We ran transition-state theory on r2SCAN+rVV10 on tricarbonyl(trimethylenemethane)ruthenium adsorbed on a full inhibitor layer of benzoic acid (bound by PhCOOH + OH* → C7H5O2* + H2O; 0.7 per nm²) on methylated a-SiO2 representing SiOCH, with surface densities of 2.8 nm⁻² for Si-CH3 and 1.4 nm⁻² for OH (1.45 nm² cell) (remark: not checked against measurements; one patch of a glass that a learned potential made; the slab may have a lower form; with estimated vibrations) and found that its Arrhenius activation energy Ea,des for desorption of the intact molecule, T = 250 °C is 0.49 eV, its log10 of the desorption prefactor of the molecularly adsorbed species in s⁻¹ at 250 °C is 17.6, its common logarithm of k_des in s⁻¹ for the molecularly adsorbed species leaving intact at 150 °C is 11.7 and its common logarithm of k_des in s⁻¹ for the molecularly adsorbed species leaving intact at 250 °C is 12.9.
When H2 adsorbed on a full inhibitor layer of butanoic acid (bound by nPrCOOH + NH2* → C4H7O2* + NH3; 4.3 per nm²) on amorphous Si3N4 with 4.3 NH2 and 4.3 NH per nm² (1.16 nm² cell) is calculated with transition-state theory on ωB97M-V//r2SCAN+rVV10 (remark: r2SCAN+rVV10 missed its lab check on layers' densities and losses; one patch of a glass that a learned potential made; the slab has a lower form), the Arrhenius activation energy Ea,des for desorption of the intact molecule, T = 250 °C is 0.00 eV, the common logarithm of k_des in s⁻¹ for the molecularly adsorbed species leaving intact at 150 °C is 12.7, the common logarithm of k_des in s⁻¹ for the molecularly adsorbed species leaving intact at 250 °C is 12.7, the common logarithm of k_des in s⁻¹ for the molecularly adsorbed species leaving intact at 350 °C is 12.7 and the common logarithm of k_des in s⁻¹ for the molecularly adsorbed species leaving intact at 450 °C is 12.7.
When bis(ethylcyclopentadienyl)ruthenium adsorbed on a full inhibitor layer of butanal (bound by butanal → C4H7O* + ½ H2; 3.8 per nm²), less one molecule per cell, on bare ruthenium(0001) (1.57 nm² cell) is calculated with transition-state theory on r2SCAN+rVV10 (remark: not checked against measurements; the inhibitors move aside, over an unknown barrier; with estimated vibrations), the Arrhenius activation energy Ea,des for desorption of the intact molecule, T = 250 °C is 0.84 eV, the log10 of the desorption prefactor of the molecularly adsorbed species in s⁻¹ at 250 °C is 18.2, the common logarithm of k_des in s⁻¹ for the molecularly adsorbed species leaving intact at 150 °C is 8.2, the common logarithm of k_des in s⁻¹ for the molecularly adsorbed species leaving intact at 250 °C is 10.1 and the common logarithm of k_des in s⁻¹ for the molecularly adsorbed species leaving intact at 350 °C is 11.4.
When MoCl5 adsorbed on bare tungsten(110) (1.13 nm² cell) is calculated with transition-state theory on optB88-vdW//r2SCAN+rVV10 (remark: not checked against measurements; a lower, reacted state exists), the Arrhenius activation energy Ea,des for desorption of the intact molecule, T = 250 °C is 5.94 eV, the common logarithm of k_des in s⁻¹ for the molecularly adsorbed species leaving intact at 150 °C is -52.5, the common logarithm of k_des in s⁻¹ for the molecularly adsorbed species leaving intact at 250 °C is -39.0, the common logarithm of k_des in s⁻¹ for the molecularly adsorbed species leaving intact at 350 °C is -29.8 and the common logarithm of k_des in s⁻¹ for the molecularly adsorbed species leaving intact at 450 °C is -23.2.
We ran transition-state theory on r2SCAN+rVV10 on bis(ethylbenzene)molybdenum adsorbed on a full inhibitor layer of acetylacetone (enol) (bound by Hacac + OH* → C5H7O2* + H2O; 3.6 per nm²) on a-Al2O3 with a surface OH coverage of 7.2 per nm² (1.11 nm² cell) (remark: not checked against measurements; crowded by its periodic images; one patch of a glass that a learned potential made; the slab has a lower form; with estimated vibrations) and found that its Arrhenius activation energy Ea,des for desorption of the intact molecule, T = 250 °C is 0.71 eV, its log10 of the desorption prefactor of the molecularly adsorbed species in s⁻¹ at 250 °C is 18.4, its common logarithm of k_des in s⁻¹ for the molecularly adsorbed species leaving intact at 150 °C is 10.0, its common logarithm of k_des in s⁻¹ for the molecularly adsorbed species leaving intact at 250 °C is 11.6 and its common logarithm of k_des in s⁻¹ for the molecularly adsorbed species leaving intact at 350 °C is 12.7.